Calculated properties

Compound  Case  Method  Remark  Q − Q_self for the vacancy hop, with Nb as the self-diffusing atom (barrier difference less binding) [eV]
Cu at an Nb site in a-NbN  averaged over sites  RPBE on r2SCAN geometries  not checked against measurements; a learned potential made the glass; some hops differ from the host atom's; some hops end in hardly any well; only 2 sites gave a value; sites were chosen for an easy hop of the host's atom  -2.09